First-principles data

We ran PBEsol on CaAu2 in P6/mmm, hexagonal and found that its ρ is 11.05 g/cm3 and its DOS at the Fermi level is 0.32 per eV per atom. When Ba2Hg in I4/mmm, tetragonal is calculated with r²SCAN, the ρ is 5.75 g/cm3, the energy of cohesion is 1.95 eV/atom and the DOS at the Fermi level is 1.02 per eV per atom. We ran r2SCAN+rVV10 on Nb6RhPd in Pm-3 and found that its ρ is 9.34 g/cm3, its formation energy ΔE_cp relative to the most competing phases is 13 meV/atom, its energy of cohesion is 6.60 eV/atom and its DOS at the Fermi level is 0.82 per eV per atom. We ran r2SCAN+rVV10 on Sr2ScSbO6 in Fm-3m, cubic and found that its ρ is 5.59 g/cm3, its formation energy ΔE_cp relative to the most competing phases is 15 meV/atom and its energy of cohesion is 5.82 eV/atom. As measured, Sr2ScSbO6 (tetragonal) has a density of 5.49 g/cm³. When MgHgCd in I4mm, tetragonal is calculated with PBEsol, the ρ is 8.98 g/cm3 and the DOS at the Fermi level is 0.26 per eV per atom. We ran r2SCAN+rVV10 on NICl in C2/m, monoclinic and found that its ρ is 3.22 g/cm3, its formation energy ΔE_cp relative to the most competing phases is 40 meV/atom and its energy of cohesion is 2.66 eV/atom. When AgGeSbTe3 in P3m1 is calculated with r2SCAN+rVV10, the ρ is 6.92 g/cm3, the energy of cohesion is 2.99 eV/atom and the DOS at the Fermi level is 0.055 per eV per atom. When AgPbBiF8 in I-4 is calculated with r²SCAN, the ρ is 6.53 g/cm3, the formation energy ΔE_cp relative to the most competing phases is 70 meV/atom and the energy of cohesion is 3.45 eV/atom. When NaLiZnO2 in P3m1 is calculated with r²SCAN, the ρ is 3.95 g/cm3, the formation energy ΔE_cp relative to the most competing phases is -11 meV/atom and the energy of cohesion is 3.68 eV/atom. When HgZn2Cl6 in C2, monoclinic is calculated with r2SCAN+rVV10, the ρ is 3.94 g/cm3, the formation energy ΔE_cp relative to the most competing phases is 31 meV/atom and the energy of cohesion is 2.53 eV/atom. We ran r²SCAN on BaGa2Ge2O8 in C2/c, monoclinic and found that its ρ is 4.44 g/cm3, its formation energy ΔE_cp relative to the most competing phases is 16 meV/atom and its energy of cohesion is 5.14 eV/atom. We ran r²SCAN on NaGdNiH6 in F-43m, cubic and found that its ρ is 5.00 g/cm3, its formation energy ΔE_cp relative to the most competing phases is 44 meV/atom, its energy of cohesion is 3.03 eV/atom and its DOS at the Fermi level is 0.03 per eV per atom. We ran r²SCAN on Pd3CdTlPb in P-6m2, hexagonal and found that its ρ is 10.95 g/cm3, its formation energy ΔE_cp relative to the most competing phases is 53 meV/atom, its energy of cohesion is 3.32 eV/atom and its DOS at the Fermi level is 0.54 per eV per atom. When 2H-LiNbS2 is calculated with rev-vdW-DF2, the ρ is 4.35 g/cm3 and the formation energy ΔE_cp relative to the most competing phases is -62 meV/atom. When BaCo2Ge2O7 in C2/c, monoclinic is calculated with r²SCAN, the ρ is 5.06 g/cm3, the formation energy ΔE_cp relative to the most competing phases is 33 meV/atom and the energy of cohesion is 5.14 eV/atom. When MgTi2CN2 in P-3m1, trigonal is calculated with r²SCAN, the ρ is 4.47 g/cm3, the formation energy ΔE_cp relative to the most competing phases is 34 meV/atom, the energy of cohesion is 6.06 eV/atom and the DOS at the Fermi level is 0.09 per eV per atom. We ran r²SCAN on LiZnVO4 in Cmcm, orthorhombic and found that its ρ is 4.15 g/cm3, its formation energy ΔE_cp relative to the most competing phases is 23 meV/atom and its energy of cohesion is 5.03 eV/atom. When LiZnVO4 (spinel, Fd-3m) is measured, the density is 4.34 g/cm³ (high-pressure spinel form, X-ray density). When Tl2FeIF4 in P4/mmm is calculated with r²SCAN, the ρ is 6.75 g/cm3, the formation energy ΔE_cp relative to the most competing phases is 24 meV/atom and the energy of cohesion is 3.69 eV/atom. When NaLuGeO4 in Pnma is calculated with r²SCAN, the ρ is 5.96 g/cm3, the formation energy ΔE_cp relative to the most competing phases is -34 meV/atom and the energy of cohesion is 5.62 eV/atom. When InAlP2S8 in P222, orthorhombic is calculated with optB86b-vdW, the ρ is 2.39 g/cm3 and the formation energy ΔE_cp relative to the most competing phases is 70 meV/atom. We ran r2SCAN+rVV10 on vacancy-ordered double perovskite Rb2HfBr6 and found that its ρ is 4.66 g/cm3, its formation energy ΔE_cp relative to the most competing phases is -83 meV/atom and its energy of cohesion is 3.78 eV/atom. We ran r²SCAN on Hf3GeO8 in P1 and found that its ρ is 9.17 g/cm3, its formation energy ΔE_cp relative to the most competing phases is 53 meV/atom and its energy of cohesion is 7.07 eV/atom. When TaS2 in P6_3/mmc, hexagonal is calculated with r²SCAN, the ρ is 6.61 g/cm3, the energy of cohesion is 5.82 eV/atom and the DOS at the Fermi level is 0.55 per eV per atom. In the lab, it shows a density of 6.86 g/cm³ (hexagonal). In the lab, TaS2 (phase not stated) shows a cohesive energy of 5.87 eV per atom. We ran r²SCAN on LiNbRhAl in F-43m and found that its ρ is 6.65 g/cm3, its formation energy ΔE_cp relative to the most competing phases is -21 meV/atom and its energy of cohesion is 4.87 eV/atom.